Calculated properties

Compound, Symmetry, Case, Functional, Cell volume per atom [Å^3/atom]
orthorhombic AlCu₂Ga₅La₂, #38, "ε_[001] = +1.2%, uniaxial", PET-OMat-S (machine-learned potential), 19.6
tetragonal GeMg₂Te₄, #121, -, DFT-PBEsol, 34.0